MACE-MPA-0 (machine-learned potential) predicts that Ge5Sb3 (Pm-3m) has a Voigt–Reuss–Hill shear modulus of 29.50 GPa, an E_Hill of 75.49 GPa, a Γ-point frequency of the computational cell's topmost phonon branch of 136.2 cm⁻¹, an isotropic Poisson ratio (VRH) of 0.280, a polycrystalline longitudinal sound velocity of 3.874 km s⁻¹ and an isotropic aggregate VS of 2.143 km s⁻¹. DFT (PBEsol) gives Al4Se3S3 (P1) a direction-averaged optical dielectric constant of 5.752 and a n_avg (long-wavelength limit, mean over directions) of 2.398. hybrid DFT (HSE06) gives marcasite ferrous disulfide (Pnnm) (under 4 GPa pressure) a computed minimum direct band gap of 2.778 eV. PBEsol+DMFT gives TiTaCd2 (P4/mmm) a computed band gap Eg of 0.00 eV. HSEsol gives LaGa6 (P4/mmm) a cell volume per atom of 19.8 Å3/atom. MS-PBEl gives Ti3Co2Ir3 (P-62m) (uniaxially strained by -3.6% along [0001], zero transverse strain) a computed band gap Eg of 0.00 eV. PBEsol+DMFT predicts that MgCdVO4 (Cm) has a largest persistent d-electron local moment in the paramagnet of 1.016 μB and an instantaneous d-shell moment (maximum over sites) of 1.551 μB. hybrid DFT (HSE06) gives Y2ZnSi (Amm2) a formation energy from the elements of -0.67 eV/atom. DFT (PBEsol) gives PdNiSn2 (P4/mmm) a DOS near EF (about ±0.2 eV) of 0.516 states/eV per atom, a mean Fermi velocity ⟨vF⟩ of 6.272 10⁵ m/s, a Voigt–Reuss–Hill shear modulus of 9.75 GPa, an E_Hill of 28.48 GPa, an elastic stiffness c11 of 146.1 GPa and an elastic stiffness c12 of 106.4 GPa. PBEsol+D3(BJ) predicts that Sr3S2Te (P-3m1) has a θD from the mean sound velocity of 290.3 K. DFT (PBEsol) predicts that InAl3AsP3 (Amm2) (remark: without LO-TO splitting) has a highest phonon wavenumber at q = 0 (without LO–TO splitting) of 414 cm⁻¹. PET-MAD-S 1.6 (machine-learned potential) predicts that ordered Ga2.5Al0.5N2P (P3m1) has a Voigt–Reuss–Hill shear modulus of 71.65 GPa, an E_Hill of 183.5 GPa, an elastic stiffness c11 of 223.0 GPa, an elastic stiffness c12 of 86.86 GPa, an elastic stiffness c13 of 88.00 GPa and an elastic stiffness c33 of 290.3 GPa. RS-DDH+SOC predicts that Cs2PdTe2 (Immm) has a computed band gap Eg of 1.40 eV. HISS gives In2SnTe5 (P1) a cell volume per atom of 40.2 Å3/atom. r2SCAN+SOC predicts that ScIrRhGa (F-43m) has a DOS near EF (about ±0.2 eV) of 0.154 states/eV per atom. HISS gives AlLa2Y (I-4m2) a cell volume per atom of 30.6 Å3/atom.